Calculated properties

| formula | symmetry | system | experiment | functional | result |
|---|---|---|---|---|---|
| cubic SnRa3O | Pm-3m | (211) surface plane | - | r²SCAN+rVV10 | surface energy 0.6 J/m2 |
| cubic In3ZnN4 | P-43m | (331) surface plane | - | r²SCAN+rVV10 | surface energy 1.5 J/m2 |
| rhombohedral ScAuO2 | R-3m | - | - | hybrid DFT (HSE06) | calculated least direct gap 2.91 eV; calculated band gap with spin-orbit coupling 2.65 eV |
| orthorhombic InRhMg | Fdd2 | (110) surface plane | - | DFT (r2SCAN) | work function 4.2 eV |
| BaPd | P63/mmc | - | - | DFT (r2SCAN) | formation energy -0.6 eV/atom |
| cubic Mo2WTa | Fm-3m | - | - | DFT (r2SCAN) | volume 16 Å³/atom |
| cubic Ru3Ge4As3 | Im-3m | - | - | DFT (r2SCAN) | volume 16 Å³/atom |
| hexagonal Sc2NSe | P6_3/mmc | - | - | DFT (r2SCAN) | volume 15 Å³/atom |
| trigonal TaMg2LaN4 | P3_121 | - | - | DFT (r2SCAN) | net magnetic moment 0.0 μB/atom |
| kesterite ZnCu2GeS4 | I-4 | - | ZnCu2GeS4 (orthorhombic, Pmn21): density = 4.35 g/cm³ | DFT (r2SCAN) | density 4.41 g/cm³; energy above competing phases -6 meV/atom; cohesive energy 3.69 eV/atom |
| trigonal NbTaBaO6 | P-3 | - | - | r²SCANh | net magnetic moment 0.0 μB/atom |
| Nb4MoGaAl2 | I4/mcm | temperature: 300 | - | PET-OMAD, anharmonic (SCPH), on a structure that the potential relaxed and DFT didn't | lowest static frequency in the superlattice at 300 K by SCPH in a learned potential 51 cm⁻¹; static frequency of the softest mode that doubles the cell at 300 K by SCPH in a learned potential 51 cm⁻¹; anharmonicity σ, with zero-point motion, at 300 K by SCPH in a learned potential 0.18; vibrational free energy at 300 K by SCPH in a learned potential -7.0 meV per atom; temperature from which it is stable by SCPH in a learned potential 0.0 K; anharmonicity σ, without zero-point motion, at 300 K by SCPH in a learned potential 0.18 |
| Sn3Te2Se | Pnma | - | - | r²SCAN+rVV10 | lattice thermal conductivity along a at 300 K by the Boltzmann equation in r2SCAN 0.58 W/(m K); lattice thermal conductivity along b at 300 K by the Boltzmann equation in r2SCAN 1.45 W/(m K); lattice thermal conductivity along c at 300 K by the Boltzmann equation in r2SCAN 0.89 W/(m K); free path beyond which half of the heat is carried at 300 K by the Boltzmann equation in r2SCAN 13.9 nm; mean lattice thermal conductivity with one isotope of each element at 300 K by the Boltzmann equation in r2SCAN 0.99 W/(m K); share of the heat-carrying phonons' scattering that is by four-phonon collisions at 300 K by the Boltzmann equation in r2SCAN 15.9 % |
| orthorhombic TiCuGd2O6 | Pmc2_1 | - | - | r²SCAN+U, with HSE06's ε∞ | highest vibration at Γ, with the longitudinal shift 753 cm⁻¹; largest principal refractive index 2.10 |
| AgHgCdInS4 | Pc | (010) surface | - | r²SCAN+rVV10 | surface energy 0.4 J/m2 |
| Li3Lu3Te2O12 | Ia-3d | - | - | DFT (r2SCAN) | volume 11 Å³/atom |